Formula	System	Method	Remark	Nuclear quadrupole coupling constant C_Q of ⁷¹Ga [MHz]
amorphous InGaZnO4 of low density (5.24 g/cm³)	Ga atom (bonded to 4 O at 1.80 to 1.90 Å) (the higher in coupling of 2 such), defect-free, quenched sample 5	LAK on r2SCAN geometries	such values missed their lab check; a learned potential made the glass; the sign means little, as η is near 1	12.1